Task: estimate the PBEsol on r2SCAN+rVV10 geometries result for a shorted FeCAP made of (001)-oriented Pca21 Hf0.5Zr0.5O2 and Mo(110) electrodes (8 cation planes thick, ordered alloy, bcc Mo strained to fit the film, single domain, polarization counted from cubic fluorite, with In in place of all the outermost cations and 1/2 O removed for each outermost cation at its top interface) (remark: not checked against measurements; an interface reacted).
Answer: difference between the polarities in the two interfaces' mean electron barrier (polarized up minus down) -0.31 eV and energy difference between the polarities (polarized up minus down) -1.17 J/m²